According to PBE0-D3(BJ)//ωB97X-D3(BJ), the gas-phase ion-pair formation e⁻ + SnMe3(OCH2CF3) → SnMe3⁺ + OCH2CF3⁻ + e⁻ (remark: not checked against measurements) has a 0 K thermochemical threshold energy of 7.52 eV.

According to PBE0-D3(BJ)//ωB97X-D3(BJ), the gas-phase dissociative electron attachment e⁻ + TaOI2 → TaI2⁻ + O (remark: not checked against measurements; a ground state's spin is unsure) has a 0 K thermochemical threshold energy of 6.30 eV.

According to r²SCAN-D4//ωB97X-D3(BJ), Li–H bond scission on electron attachment to gas-phase LiH giving Li⁻ and neutral H (remark: not checked against measurements) has a 0 K thermochemical threshold energy of 1.84 eV.

At the B2GP-PLYP-D3(BJ)//ωB97X-D3(BJ) level, dissociative ionization of gaseous ZrOCl$_2$ into ZrCl$_2$ + O⁺ + 2 e⁻ by electron impact (remark: not checked against measurements) shows a 0 K thermochemical threshold energy of 21.34 eV.

At the CCSD(T)//ωB97X-D3(BJ) level, the reaction P(SiH$_3$)$_2$(g) + e⁻ → P(SiH$_3$)⁻(g) + SiH$_3$⁺(g) + e⁻ (remark: not checked against measurements) shows a 0 K thermochemical threshold energy of 9.32 eV.

At the CCSD(T)//ωB97X-D3(BJ) level, the gas-phase dissociative ionization e⁻ + AlMe2(NHMe) → AlMe(NHMe)⁺ + CH3 + 2 e⁻ (remark: not checked against measurements) shows a 0 K thermochemical threshold energy of 9.90 eV.

According to r²SCAN-D4//ωB97X-D3(BJ), the gas-phase dissociative ionization e⁻ + SiCl2(OtBu) → SiCl2⁺ + OtBu + 2 e⁻ (remark: not checked against measurements) has a 0 K thermochemical threshold energy of 12.55 eV.

According to r²SCAN-D4//ωB97X-D3(BJ), the gas-phase dissociative ionization e⁻ + CoCp(CO)(NH3) → CoCp(NH3)⁺ + CO + 2 e⁻ (remark: not checked against measurements; a ground state's spin is unsure) has a 0 K thermochemical threshold energy of 7.49 eV.

According to r²SCAN-D4//ωB97X-D3(BJ), the gas-phase dissociative ionization e⁻ + FeI → Fe + I⁺ + 2 e⁻ (remark: not checked against measurements; includes a large, rough spin-orbit shift; a ground state's spin is unsure) has a 0 K thermochemical threshold energy of 12.97 eV.

At the B2GP-PLYP-D3(BJ)//ωB97X-D3(BJ) level, the gas-phase dissociative electron attachment e⁻ + SnH2Ph → SnHPh + H⁻ (remark: not checked against measurements) shows a 0 K thermochemical threshold energy of 1.27 eV.

At the ωB97M-V//ωB97X-D3(BJ) level, Sb–Cl bond scission on electron attachment to gas-phase SbCl giving Sb⁻ and neutral Cl (remark: not checked against measurements) shows a 0 K thermochemical threshold energy of 2.09 eV.

At the ωB97M-V//ωB97X-D3(BJ) level, the gas-phase reaction e + RuH$_2$F$_2$ → RuH$_2$F⁺ + F + 2e with rearrangement of the fragment ion (remark: not checked against measurements) shows a 0 K thermochemical threshold energy of 13.07 eV.

At the B2GP-PLYP-D3(BJ)//ωB97X-D3(BJ) level, the gas-phase dissociative electron attachment e⁻ + Sb(SiH3)3 → Sb(SiH3)2 + SiH3⁻ (remark: not checked against measurements) shows a 0 K thermochemical threshold energy of 1.31 eV.

At the r²SCAN-D4//ωB97X-D3(BJ) level, the gas-phase dissociative ionization e⁻ + ScCp → Sc + Cp⁺ + 2 e⁻ (remark: not checked against measurements) shows a 0 K thermochemical threshold energy of 12.14 eV.

According to ωB97M-V//ωB97X-D3(BJ), the gas-phase DEA channel SiCl$_3$(NH$_3$) + e⁻ → SiCl$_2$(NH$_3$)⁻ (as loosely bound fragments) + Cl (remark: not checked against measurements) has a 0 K thermochemical threshold energy of 1.71 eV.

According to ωB97M-V//ωB97X-D3(BJ), the gas-phase reaction e + Bi(OH) → Bi⁺ + OH + 2e (remark: not checked against measurements; an atom's spin-orbit lowering may be too small) has a 0 K thermochemical threshold energy of 9.98 eV.